First-principles data

According to HSE06 hybrid DFT, an As interstitial in diamond cubic Si (charge 0, spin 1/2, about Cs symmetry, nucleus: Si with 4 Si at 2.31 to 2.36 Å, 3.77 Å from the atom with the most spin, mean of 2 alike) (remark: the isotropic part lacks core polarization) has a Si-29 contact hyperfine constant of -36.4 MHz and an A_dip(²⁹Si) (A∥ = A_iso + 2A_dip) of -2.05 MHz.